{"formula": "CH3I adsorbed on Si-terminated t-WSi2(112)", "xc": "rev-vdW-DF2", "shortest bond from adsorbate I to surface Si [Å]": 2.97, "longest C-H bond length within the adsorbate [Å]": 1.10, "C-I bond length within the adsorbate [Å]": 2.16}
{"formula": "atomic I on the Si-terminated C54-TiSi2(111) surface precovered with 15.4 Si atoms/nm²", "case": "surface cell area 1.36 nm²", "xc": "rev-vdW-DF2", "remark": "the surface itself rearranges; the layer rearranges into a lower form than its reference; the layer is metastable", "shortest bond from adsorbate I to surface Si [Å]": 2.48}
{"formula": "atomic I adsorbed on Si-terminated PtSi(011) (axes b < a < c) precovered with 3.8 CH2CHCH2 per nm²", "case": "surface cell area 1.58 nm²", "xc": "rev-vdW-DF2", "shortest bond from adsorbate I to surface Si [Å]": 2.53}